Computed values

crystal, symmetry, functional, avg. Bader charge (Ta) [e], avg. Bader charge (W) [e], avg. Bader charge (Mo) [e]
ordered TaW0.8Mo0.2, "P4/mmm, #123", r2SCAN, 0.67, -0.71, -0.53